Simulation summary

Σ = 13 (510) molybdenum grain boundary with C inserted in cavity 1 and a second C in place of the tightly packed Mo atom
functional: DFT-r2SCAN
E_seg per defect: -1.53 eV
boundary energy γ: 0.0100 J m⁻²
excess volume per unit grain boundary area: 0.771 Å
specific resistance: 0.977 fΩ m²

(101̄1) grain boundary of ruthenium whose interstitial holes 1 and 2 are both filled by O
functional: r2SCAN (VASP, on a learned potential's structure, cutoff ev: 450, grain ang: 14, mesh ang: 32, relaxed ang: 9, semicore: True)
E_seg per defect: -2.00 eV
boundary energy γ: -4.23 J m⁻²